First-principles data

Si0.5Ge0.5(100), with OH on each dimer's Si and H on its Ge, on alternate sides of the row, band of the bend of GeH bonded to three Si (2 modes per cell) at the reacting site after the step O-H* + MoO2Cl2 → O-MoO2Cl* + HCl, 1.2 nm² cell
functional: r2SCAN+rVV10
remark: one random arrangement of the alloy; the product may have lower forms
harmonic wavenumber of the lowest mode in the band: 562 1/cm
harmonic frequency ω of the band's highest-frequency mode: 566 1/cm